Hf2Ti2AlN3 (P-3m1), +0.75% biaxial strain in the (0001) plane | GGA-PBE | N(E) within ~0.4 eV of E_F: 0.293 states/eV per atom
NbWTiVO8 (Cm) | r2SCAN meta-GGA | N(E) within ~0.4 eV of E_F: 0.312 states/eV per atom | spin polarization around the Fermi energy: 24.71 % | largest on-site spin moment: 1.367 μB
WGeSi2O8 (Pmmm) | GGA-PBEsol | N(E) within ~0.4 eV of E_F: 0.232 states/eV per atom
Ta5NbC6 (P-6), at 3 GPa | rSCAN | N(E) within ~0.4 eV of E_F: 0.437 states/eV per atom
Hf2TiMoO8 (Cm) | GGA-PBEsol (remark: doubtful: a missing or small moment may come from starting with too little spin, or none) | N(E) within ~0.4 eV of E_F: 0.443 states/eV per atom
Cu2Sb-type dimanganese antimonide, +3% uniaxial strain along [001], other dimensions held | GGA-PBE | N(E) within ~0.4 eV of E_F: 0.836 states/eV per atom | largest on-site spin moment: 3.255 μB | tension-positive uniaxial stress: 3.284 GPa; vs expt.: unstrained Mn2Sb (Cu2Sb type, P4/nmm): ordered moment 2.13 μB (for Mn, Mn I site)
NbMn2Al (Fm-3m), no spin | DFT-LDA | N(E) within ~0.4 eV of E_F: 1.328 states/eV per atom
MgTi2O4 (Fd-3m) | r2SCAN meta-GGA | N(E) within ~0.4 eV of E_F: 0.580 states/eV per atom
Mn2CoNi (Pmmm), at 4 GPa | GGA-PBEsol | N(E) within ~0.4 eV of E_F: 1.246 states/eV per atom | largest on-site spin moment: 2.106 μB
rhombohedral Sb (R-3m) | GGA-PBE (remark: doubtful) | N(E) within ~0.4 eV of E_F: 0.144 states/eV per atom
Ta2TiMoS8 (Pmm2), -0.5% biaxial strain in the (010) plane | optB88-vdW | N(E) within ~0.4 eV of E_F: 0.619 states/eV per atom | E_strain: 0.614 meV per atom | mean in-plane stress (negative in compression): -1.259 GPa
Ni6AuCu2Sn3 (Immm), +2% biaxial strain in the (100) plane, other dimensions held | r2SCAN meta-GGA | N(E) within ~0.4 eV of E_F: 0.537 states/eV per atom
Ba2LaFe3O9 (P-3m1), -1% uniaxial strain along [11-20] | DFT-LDA | N(E) within ~0.4 eV of E_F: 0.341 states/eV per atom | spin polarization around the Fermi energy: -48.86 % | largest on-site spin moment: 2.585 μB | E_strain: 1.097 meV per atom | tension-positive uniaxial stress: -2.924 GPa
Co3Ni2Si10 (C2/m), -2% uniaxial strain along [001] | GGA-PBEsol | N(E) within ~0.4 eV of E_F: 0.209 states/eV per atom | E_strain: 4.786 meV per atom | tension-positive uniaxial stress: -6.054 GPa
Cr5Te8 (P-3m1) | GGA-PBEsol | N(E) within ~0.4 eV of E_F: 0.457 states/eV per atom | spin polarization around the Fermi energy: 64.15 % | largest on-site spin moment: 3.121 μB
Ge5C (P-62m) | GGA-PBEsol | N(E) within ~0.4 eV of E_F: 0.085 states/eV per atom
Sc5Al2Sb7 (C2/m) | r2SCAN meta-GGA | N(E) within ~0.4 eV of E_F: 0.275 states/eV per atom
ZrTiN2 (C2/m), C2/m order | r2SCAN meta-GGA | N(E) within ~0.4 eV of E_F: 0.383 states/eV per atom
Si8Ge7C (F-43m), +2% biaxial strain in the (001) plane, other dimensions held | GFN1-xTB (tight binding) | N(E) within ~0.4 eV of E_F: 0.171 states/eV per atom | E_strain: 8.985 meV per atom | mean in-plane stress (negative in compression): 3.235 GPa
tellurium (Te) (Pbam), at 4 GPa | r2SCAN meta-GGA (remark: doubtful: differences from other cells or methods may come from unequal k-meshes, smearings or other settings) | N(E) within ~0.4 eV of E_F: 0.540 states/eV per atom | enthalpy relative to the Pm-3m phase: 0.59 meV per atom
NbWAl10 (P312) | vdW-DF-cx (remark: doubtful) | N(E) within ~0.4 eV of E_F: 0.306 states/eV per atom
Sn6P3I2Cl (C2/m), at 0.5 GPa | optB88-vdW | N(E) within ~0.4 eV of E_F: 0.125 states/eV per atom
Co2Ni3Si10 (I4/mmm) | r2SCAN meta-GGA | N(E) within ~0.4 eV of E_F: 0.157 states/eV per atom
SiSn3Se8 (Cmmm), at 1 GPa | r2SCAN meta-GGA (remark: doubtful) | N(E) within ~0.4 eV of E_F: 0.423 states/eV per atom
CuGa2O4 (Fd-3m), on the lattice of MnGa2O4 | GGA-PBE (remark: doubtful) | N(E) within ~0.4 eV of E_F: 0.485 states/eV per atom
Mo7CrN8 (Pmm2), +2.4% biaxial strain in the (001) plane, other dimensions held | DFT-LDA | N(E) within ~0.4 eV of E_F: 0.506 states/eV per atom
ScBN2 (P-6m2) | rev-vdW-DF2 | N(E) within ~0.4 eV of E_F: 0.285 states/eV per atom
Sr10Ge3Si3 (F222), +3% biaxial strain in the (100) plane, other dimensions held | GGA-PBEsol (remark: doubtful) | N(E) within ~0.4 eV of E_F: 0.476 states/eV per atom
LiMg6MnO8 (P4/mmm) | r2SCAN meta-GGA | N(E) within ~0.4 eV of E_F: 0.032 states/eV per atom | spin polarization around the Fermi energy: 99.88 % | largest on-site spin moment: 3.314 μB
filled skutterudite LaFe4P12 | GGA-PBEsol (remark: doubtful) | N(E) within ~0.4 eV of E_F: 0.291 states/eV per atom
SiGe5Sb8 (Pm) | r2SCAN meta-GGA (remark: doubtful) | N(E) within ~0.4 eV of E_F: 0.313 states/eV per atom
V2WMoSi8 (Cmm2) | DFT-LDA | N(E) within ~0.4 eV of E_F: 0.315 states/eV per atom